First-principles data

| compound | space group | system | theory | lattice thermal conductivity along c at 300 K by the Boltzmann equation in r2SCAN [W/(m K)] |
|---|---|---|---|---|
| NaBe4P3 | R-3m, rhombohedral | temperature: 300 | r2SCAN | 3.00 |